NbVO5 in P4/nmm | B1WC | computed smallest valence-to-conduction band gap at the same k-point 3.066 eV
CdSe in Fm-3m, -2.4% biaxial strain in the (110) plane | TASK | computed smallest valence-to-conduction band gap at the same k-point 2.200 eV [observed: unstrained CdSe (P63mc): band gap = 1.74 eV (300 K)]
MgHgSe2 in P2_1/m, No. 11 | GW (G0W0 from r2SCAN) | computed smallest valence-to-conduction band gap at the same k-point 1.539 eV
Li2Be2PAs in P-6m2, No. 187 | mTASK | computed smallest valence-to-conduction band gap at the same k-point 3.124 eV
YCd2PO6 in R-3, No. 148 | MGGAC | computed smallest valence-to-conduction band gap at the same k-point 2.950 eV
ZrO2 in P42/nmc, +3% shear strain between [100] and [001] | DD-RSH-CAM+SOC | computed smallest valence-to-conduction band gap at the same k-point 6.892 eV [observed: ZrO2 (tetragonal, P42/nmc): smallest direct gap = 5.87 eV (film, nanostructure, 5 nm layers in Al2O3 nanolaminate, Al2O3 absorption subtracted, optical transmission and reflection)]
SrAgSCl in P4/nmm, No. 129, +2.4% uniaxial deformation along [001] | DFT-HSE06 | computed smallest valence-to-conduction band gap at the same k-point 2.110 eV
Sc2InN3 in Immm, No. 71, (010) in-plane biaxial strain of +0.8% | DFT (LDA) | computed smallest valence-to-conduction band gap at the same k-point 1.490 eV
SrAgI2Br in C2, No. 5, fixed BaAgI2Br cell | DFT-HSE06 | computed smallest valence-to-conduction band gap at the same k-point 3.553 eV
zinc-blende ZnS in F-43m, No. 216, (110) in-plane biaxial strain of -1% | DFT-PBEsol | computed smallest valence-to-conduction band gap at the same k-point 2.100 eV [observed: unstrained ZnS (zinc blende, F-43m): band gap = 3.68 eV (direct, bulk)]
Hg2Zn3SeTe4 in R3m, No. 160, fixed Cd2Zn3SeTe4 cell | HISS | computed smallest valence-to-conduction band gap at the same k-point 0.707 eV
MgSiO3 post-perovskite, under +2.25% shear between [010] and [100] | DFT-HSE06 | computed smallest valence-to-conduction band gap at the same k-point 7.095 eV | E(ε) − E(0) 0.925 meV per atom | shear stress 1.624 GPa [observed: unstrained MgSiO3 (enstatite, Pbca): band gap = 8.8 eV (300 K, normal-incidence specular reflectance)]